Computed values

[rev-vdW-DF2] Nb₃O₂Br₂F₉ (No. 2): computed electronic band gap = 1.33 eV